Simulation summary

Within r²SCAN+rVV10, BaInBi (space group Pnma) is found to have a shear modulus μ of 15 GPa and an E-modulus of 38 GPa.